Calculated properties

## YAl6InN8 (C2/m), at 12 GPa
PBE results
electron effective mass: 0.35 m_e

## Cs₄TlF₅ (#12)
rev-vdW-DF2 results
remark: doubtful
electron effective mass: 1.09 m_e

## In2GaYN4 (Pm), at 1.5 GPa
LDA results
electron effective mass: 0.12 m_e

## TiSi₃O₈ (#115), +1% uniaxial strain along [001]
PBEsol+D3(BJ)-ATM results
remark: doubtful
electron effective mass: 3.34 m_e

## SnSi₅ (#11), +2% biaxial strain in the (001) plane, other dimensions held
PBEsol results
remark: doubtful: the gap is so narrow that the bands may be inverted
electron effective mass: 0.32 m_e

## CdPbTe₂ (#156)
r2SCAN+D3(BJ) results
electron effective mass: 0.32 m_e

## ordered Cs₀.₅Li₀.₅S (#156)
PBE results
electron effective mass: 0.57 m_e

## H2TeO4 (P212121), on the lattice of H2SeO4
r2SCAN+rVV10 results
electron effective mass: 0.56 m_e

## PbSrTi₂O₆ (#38), on the lattice of BaSrTi2O6
mBJ results
electron effective mass: 0.99 m_e

## SrPbSnTiO₆ (#82), -0.75% biaxial strain in the (100) plane
PBE results
remark: doubtful
electron effective mass: 0.65 m_e

## Ca₂SbTaO₆ (#87)
PBE results
electron effective mass: 0.57 m_e

## MgCdZn₂O₄ (#6), +4.5% shear strain between [100] and [010]
PBEsol results
electron effective mass: 0.16 m_e

## Ti₂SiN₄ (#122)
PBE results
electron effective mass: 0.95 m_e

## Al8P3As5 (Pm), -3.6% uniaxial strain along [001], other dimensions held
MS2 results
electron effective mass: 0.32 m_e

## Ga₂B₃P₅ (#44)
r2SCAN results
electron effective mass: 0.36 m_e

## Al₆P₅As (#25)
PBE results
electron effective mass: 0.32 m_e